[r²SCAN] AgInI4 (I-4), pressurized to 3 GPa (remark: without LO-TO splitting): maximum zone-center phonon frequency (no LO-TO splitting) = 188 cm^-1